DFT results

Formula	Space group	System	experiment	Functional	Remark	Result
Ni3Sb	Pm-3m	-	Ni3Sb (δ, Pmmn): formation enthalpy = -75.3 kJ/mol	PET-OMat-S (machine-learned potential)	-	formation energy -0.13 eV/atom
Y3Sc2SiTe5	C2/m	+1.6% (010) biaxial strain	-	HSEsol+SOC	-	theoretical band gap 0.00 eV
Ga2SiO5	Pnma	at a pressure of 9 GPa	-	HSE06	-	theoretical smallest direct gap 5.946 eV
LaRhSi2	Cmcm	+1% uniaxial strain along [010]	-	r²SCAN	-	lattice constant a 4.327 Å; lattice constant b 17.13 Å; lattice constant c 4.182 Å; density 6.385 g/cm³; mean distance to the nearest neighbour 2.607 Å; shortest distance from Si to its first shell of neighbours 2.398 Å
BeZn6S7	R3m	-	-	HSE06	-	theoretical band gap 3.61 eV
W2ReSSe5	Cm	-1.5% (001) biaxial strain	-	rev-vdW-DF2	-	theoretical band gap 0.00 eV
elpasolite Cs2NaYBr6	-	-0.8% (001) biaxial strain	-	BLYP	doubtful	hole mass (harmonic mean over directions) 1.504 m_e
In6AlP3As4	R3m	at a pressure of 3 GPa	-	HSE06	-	theoretical band gap 0.00 eV
SrGa2	P6/mmm	-	-	PET-OMAD-S (machine-learned potential)	-	elastic constant C44 24.90 GPa; Poisson's ratio (Hill average) 0.222; longitudinal speed of sound in a polycrystal 3.886 km/s; transverse speed of sound in a polycrystal 2.322 km/s; elastic Debye temperature 261.6 K
Ba3Sc2Bi4	C2/m	+1.5% biaxial strain in the (100) plane, other dimensions held	-	PBEsol	-	energy relative to the unstrained cell 2.972 meV/atom; mean in-plane stress, positive in tension 0.910 GPa
SrNiBr6	R-3	-	-	SCAN+rVV10	-	volume 28.4 Å³/atom
ordered CdS0.5Se0.5	P3m1	-	-	PBEsol	-	hole mass (harmonic mean over directions) 0.221 m_e; shear modulus (Hill average) 15.91 GPa; Young's modulus (Hill average) 43.63 GPa; elastic constant C11 78.97 GPa; elastic constant C12 48.14 GPa
V3Cr5	Im-3m	-	-	r²SCAN	-	formation energy 0.10 eV/atom
W4S4Te3Se	Cm	-2.4% uniaxial strain along [010]	-	rev-vdW-DF2	-	volume 20.6 Å³/atom
XeC2O4F2	C2/m	-3% (100) biaxial strain	-	rVV10	-	volume 16.3 Å³/atom
LaRuAl	C2/m	-	-	r²SCAN	-	density 6.664 g/cm³; lattice constant a 11.27 Å; lattice constant b 4.732 Å; lattice constant c 5.161 Å; β of the conventional cell 104.7 °; mean distance from the Ru site to its 7 nearest neighbours 2.730 Å
Rh5Cu2	Immm	+1.2% uniaxial deformation along [001]	-	PBEsol	doubtful: the average over energy may be far from the value at the Fermi level itself, and can even change the other way	density of states within about 0.2 eV of the Fermi level 1.293 states/eV per atom
Al3AuO6	P-1	-	-	HSE06	-	theoretical band gap 3.44 eV
Pr4Ni4CuAs8	Amm2	-	-	PBE	-	lattice constant a 5.842 Å; lattice constant b 5.842 Å; lattice constant c 19.33 Å
MgSc2SiN4	I-42m	-	-	PBEsol	-	elastic constant C13 139.8 GPa; elastic constant C33 180.4 GPa; elastic constant C44 77.02 GPa; Poisson's ratio (Hill average) 0.346; longitudinal speed of sound in a polycrystal 8.307 km/s; transverse speed of sound in a polycrystal 4.027 km/s
MgIn3	Pm-3m	-	-	GW (G₀W₀@PBE)	doubtful	mean Fermi velocity 12.02 10⁵ m/s
Hf2In2C	R-3m	+3% biaxial strain in the (0001) plane	-	PBEsol	-	volume 19.9 Å³/atom
Mn2V3GaS8	R-3m	-	-	MACE-MPA-0 (machine-learned potential)	not the ground state	shear modulus (Hill average) 27.92 GPa; Young's modulus (Hill average) 74.06 GPa; elastic constant C11 104.8 GPa; elastic constant C12 46.17 GPa; elastic constant C13 51.65 GPa; elastic constant C33 138.3 GPa
Ag9Al5Si	R3	-	-	PBEsol	-	volume 17.4 Å³/atom